DFT results

| crystal | space group | case | theory | remark | result |
|---|---|---|---|---|---|
| NiF3 | R-3 | (11-20) surface, 12.0 Å film | DFT-r2SCAN | - | net spin moment 0.25 Bohr magnetons per atom |
| NiMgO₃ | R3̄, #148 | - | DFT-HSE06 | doubtful | mh* (harmonic average over directions) 1.499 m₀ |
| ScTiNi | Pnma | - | r2SCAN+rVV10 | - | atomic volume 16.6 Å3/atom |
| ordered W₀.₅Mo₀.₅Ge | - | (112̄0)-oriented film, roughly 10 Å in thickness, outermost Ge sites occupied by As | DFT-r2SCAN | - | E_vac − EF 4.41 eV |